At the r²SCAN level, Ti3Co4Cu (R-3m) shows a shear modulus of 80.2 GPa, a Young's modulus of 207 GPa, a Poisson ratio of 0.29, a density of 7.35 g/cm³, a hydrostatic bulk modulus of 167 GPa and a universal anisotropy index of 0.23.
At the r²SCAN level, KCuPO4 (P21) shows a shear modulus of 24.6 GPa, a Young's modulus of 64.1 GPa, a Poisson ratio of 0.30, a density of 3.33 g/cm³, a hydrostatic bulk modulus of 52.4 GPa and a universal anisotropy index of 0.68.
According to r²SCAN, MnScInS3 (Cmcm) has a shear modulus of 19.9 GPa, a Young's modulus of 47.9 GPa, a Poisson ratio of 0.20, a density of 3.89 g/cm³, a hydrostatic bulk modulus of 21.5 GPa and a universal anisotropy index of 2.7.
At the r2SCAN+U level, Fe₂(SO₄)₃ (R3̄, rhombohedral) shows a shear modulus of 35.6 GPa, a Young's modulus of 86.9 GPa, a Poisson ratio of 0.22, a density of 3.02 g/cm³, a hydrostatic bulk modulus of 51.4 GPa and a universal anisotropy index of 0.48. As measured, Fe2(SO4)3 (R-3) has a density of 3.097 g/cm³.
According to r2SCAN+rVV10, MoO2Br2 (Cc) has a shear modulus of 15.3 GPa, a Young's modulus of 39.0 GPa, a Poisson ratio of 0.28, a density of 4.27 g/cm³, a hydrostatic bulk modulus of 24.3 GPa and a universal anisotropy index of 1.4.
According to r²SCAN, MgAg₂Al (Fm3̄m, cubic) has a shear modulus of 38.8 GPa, a Young's modulus of 102 GPa, a Poisson ratio of 0.31, a density of 6.58 g/cm³, a hydrostatic bulk modulus of 91.9 GPa and a universal anisotropy index of 2.8.
At the r²SCAN level, Ca2GaGe (P21/m) shows a shear modulus of 36.1 GPa, a Young's modulus of 86.3 GPa, a Poisson ratio of 0.19, a density of 3.64 g/cm³, a hydrostatic bulk modulus of 46.9 GPa and a universal anisotropy index of 0.19.
According to r²SCAN, VPd₆Au (P4/mmm, tetragonal) has a shear modulus of 56.1 GPa, a Young's modulus of 153 GPa, a Poisson ratio of 0.36, a density of 12.3 g/cm³, a hydrostatic bulk modulus of 182 GPa and a universal anisotropy index of 1.9.